Q: What does transition-state theory on r²SCAN+rVV10 give for the reaction GeCl4(g) → GeCl3* + Cl* (dissociative adsorption) at two bonded surface atoms (bare Si and bare Si) on otherwise H-covered Si(110) (1.25 nm² cell) (remark: this method missed its lab check on barriers)?
A: The log10 of the gas-surface reaction rate in s⁻¹ per free site at a reactant gas pressure of 1 Torr and 400 °C is 3.0, the log10 of the gas-surface reaction rate in s⁻¹ per free site at a reactant gas pressure of 1 Torr and 600 °C is 2.8, the log10 of the gas-surface reaction rate in s⁻¹ per free site at a reactant gas pressure of 1 Torr and 800 °C is 2.6, the log10 of the gas-surface reaction rate in s⁻¹ per free site at a reactant gas pressure of 1 Torr and 1000 °C is 2.6, the common logarithm of the rate constant in s⁻¹ for the adsorbed reactant to cross the barrier at 400 °C is 11.5 and the common logarithm of the rate constant in s⁻¹ for the adsorbed reactant to cross the barrier at 600 °C is 11.7.

Q: What does transition-state theory on HSE06-D3(BJ)//r²SCAN+rVV10 give for the reaction O-MoCl4* + H2S → O-MoCl3(SH)* + HCl (co-reactant's ligand exchange; following O-H* + MoCl5 → O-MoCl4* + HCl; the grafted Mo is bonded to one O of the surface) on silanol-terminated SiO2(101) in the α-cristobalite structure, αOH = 4.9 OH/nm² (single silanols only) (1.63 nm² surface cell) (remark: r2SCAN+rVV10 missed its lab check on barriers; the products lie above the transition state)?
A: The log10 of the gas-surface reaction rate in s⁻¹ per free site at a reactant gas pressure of 1 Torr and 100 °C is 1.6, the log10 of the gas-surface reaction rate in s⁻¹ per free site at a reactant gas pressure of 1 Torr and 200 °C is 1.6, the log10 of the gas-surface reaction rate in s⁻¹ per free site at a reactant gas pressure of 1 Torr and 300 °C is 1.6, the log10 of the gas-surface reaction rate in s⁻¹ per free site at a reactant gas pressure of 1 Torr and 400 °C is 1.6, the common logarithm of the rate constant in s⁻¹ for the adsorbed reactant to cross the barrier at 100 °C is 4.3 and the common logarithm of the rate constant in s⁻¹ for the adsorbed reactant to cross the barrier at 200 °C is 6.1.